First-principles data

HSE06 hybrid DFT predicts that CaSmAlGeO6 [Pc, monoclinic] (remark: 4f levels left out) has a computed band gap of 6.10 eV.

HSEsol gives BiCu24As7S32 [P-42m] a computed band gap of 0.54 eV.

r2SCAN+rVV10 predicts that HgZnCl4 [I222, orthorhombic] has a computed band gap of 2.69 eV.

HSE06 hybrid DFT gives Al8CON6 [Pmn21] a computed band gap of 4.95 eV.

HSE06 hybrid DFT gives rhombohedral KNbO3 [R3m, rhombohedral] a computed band gap of 3.57 eV.

r2SCAN meta-GGA gives CsSc4Se6 [P2/m, monoclinic] a computed band gap of 0.00 eV.

HSE06 hybrid DFT gives BiGaO3 [R-3, rhombohedral] a computed band gap of 3.99 eV.

HSE06 hybrid DFT predicts that Na2ZnGeO4 [Pna2_1, orthorhombic] has a computed band gap of 4.50 eV.

r2SCAN+U gives NiO2 [R-3m] a computed band gap of 1.72 eV.

HSE06 hybrid DFT predicts that DyGaO3 [Fddd, orthorhombic] (remark: 4f levels left out) has a computed band gap of 4.79 eV.

HSE06 hybrid DFT predicts that Na3Cd14RhTe16 [C2, monoclinic] has a computed band gap of 1.01 eV.

evGW0 predicts that La2Zn2O2Te2Se [I-4m2] has a computed band gap of 3.42 eV.